DFT results

[PET-OMAD-S (machine-learned potential)] Pb5S2SeTe2 [C2/m]: G_H = 23.35 GPa, aggregate Young's modulus Y (VRH) = 59.97 GPa, Hill-averaged Poisson ratio = 0.284, longitudinal wave speed c_L in a polycrystal = 3.081 km s⁻¹, speed of sound (shear waves, polycrystal) = 1.692 km s⁻¹, θ_D^el = 182.4 K
[PET-OMat-S (machine-learned potential)] Nb2Rh9Zn [#123]: G_H = 109.4 GPa, aggregate Young's modulus Y (VRH) = 281.7 GPa, C11 = 319.8 GPa, C12 = 172.9 GPa, C13 = 173.7 GPa, C33 = 307.0 GPa